Simulation summary

NH2/NH-terminated β-Si3N4(0001) (6.0 NH2/nm², 6.0 NH/nm²), etch step (*N)2(*NH)ZrF + HF(g) + H2O(g) → (*N)2ZrF2···*NH2 + H2O(g) (HF adding across the Zr-N back bond (to *NH), with H2O as the proton's relay; Zr in place of the reacting Si atom; the site also has a dative bond to *NH), cell area 1.50 nm² by r2SCAN+rVV10 → zero-point correction to the activation barrier (from the adsorbed state) -0.07 eV, zero-point correction to the transition-state energy (relative to the separated reactants) 0.14 eV, zero-point correction to the co-adsorption energy of both molecules before reaction 0.20 eV, zero-point correction to the reaction energy (from the separated reactants to the separated products) 0.16 eV
AlCl adsorbed on the Al/Ni-terminated NiAl(110) surface by detailed balance with unit sticking on rev-vdW-DF2 (remark: this method missed its lab check on binding energies) → log10 of the desorption rate constant in s⁻¹ (200 °C) -8.3, log10 of the desorption rate constant in s⁻¹ (300 °C) -4.1, log10 of the desorption rate constant in s⁻¹ (400 °C) -1.2
ZrO2 in the amorphous state, reaction Zr-O + NH3 → Zr-NH2 + H-O of one molecule with one Zr-O bond, in the product state for one representative 2.04 Å Zr–O bond, attacked Zr initially coordinated by 6 O, leaving O by 3 Zr at 106° and 142° to that bond by r2SCAN+rVV10 (remark: a learned potential made the glass; other bonds change too; the molecule splits at another bond first; the attacked bond doesn't fully break) → distance from the attacked Zr to the leaving O 2.26 Å, distance from the attacked Zr to the molecule's N 2.15 Å, distance from the molecule's N to the transferred H 3.37 Å, distance from the leaving O to the transferred H 0.97 Å
gaseous Pd(PF3), name: (trifluorophosphine)palladium by ωB97X-D3(BJ) → zero-point energy 0.277 eV, lowest harmonic wavenumber 156 cm-1, highest harmonic wavenumber 898 cm-1
PtSi (space group Pnma), point defect Ge_{Pt} by PBEsol + defect scattering theory (remark: not checked against measurements; the crystal distorts easily, so it may depend on the cell) → residual resistivity in the dilute limit (averaged over directions) 50.5 μΩ cm per at.%, residual resistivity in the dilute limit (along a) 49.4 μΩ cm per at.%, residual resistivity in the dilute limit (along b) 45.1 μΩ cm per at.%, residual resistivity in the dilute limit (along c) 56.9 μΩ cm per at.%
Rh(CH2CHCH2)2* fragmentation step giving Rh(CH2CHCH2)* + CH2CHCH2* on a RhAl(110) slab with an Al/Rh mixed termination by r2SCAN+rVV10//rev-vdW-DF2 (remark: the same calculation in rev-vdW-DF2 missed its lab check) → activation barrier from the adsorbed reactant 0.77 eV
gas-phase dissociative electron attachment e⁻ + MoOCl(OiPr) → MoO(OiPr) + Cl⁻ by PBE0-D3(BJ)//ωB97X-D3(BJ) (remark: not checked against measurements) → thermochemical threshold energy at 0 K 0.80 eV
bulk GaAs (F-43m) in which 3.7% of the arsenic sites are occupied by selenium (impurity density 8.1×10²⁰ cm⁻³), periodic dopants in charge state q = 0, undoped lattice parameters from r2SCAN, w/o SOC by LAK on r2SCAN geometries (remark: not checked against measurements; the sampled k-points may miss some valleys) → Fermi level above the conduction band edge (undoped host with as many electrons in jellium) 0.617 eV